(101)-oriented tetragonal Tl2SeI4 surface in I4/mmm, 17.6 Å thick layer | DFT-LDA (remark: doubtful: it includes the strain energy of another functional's geometry) | surface energy: 0.11 J/m2
trigonal LaNi3GaB in P-31m, neutral Ga_{B}, periodic cell with 36 atoms | r2SCAN meta-GGA | electronic DOS in a window of about ±0.4 eV centered on the Fermi energy: 0.598 states/eV per atom
WSe2, In_{W} in a sheet, substitution level 1/12 | r2SCAN meta-GGA | ionization energy: 5.14 eV
orthorhombic SnGeO4 in Cmmm, As_{O} (next to 2 Ge and 1 Sn), substitution level 1/16 | r²SCAN+D3(BJ) (remark: doubtful: it includes the strain energy of another functional's geometry) | substitution energy: 7.02 eV
(100)-oriented orthorhombic Cd4HgSSe4 surface in Imm2, 4.3 Å thick layer | HSE06 hybrid DFT | calculated E_gap: 2.46 eV
(11-20)-oriented hexagonal BaHfAu2Ga2 surface in P-6m2, 4.4 Å thick layer | r2SCAN meta-GGA | ⟨dNN⟩: 2.822 Å | extent of the slab's atomic coordinates along the surface normal: 2.576 Å | closest atom–atom distance: 2.672 Å
(100)-oriented orthorhombic Ni2AuZn surface in Pmmn, 6.4 Å thick layer | GAM | electronic DOS in a window of about ±0.2 eV centered on the Fermi energy: 1.030 states/eV per atom
HfFe6Sn6 in P6/mmm, (10-11) surface, 12.2 Å film | GGA-PBEsol (remark: not the ground state) | ⟨dNN⟩: 2.593 Å | extent of the slab's atomic coordinates along the surface normal: 11.22 Å | closest atom–atom distance: 2.409 Å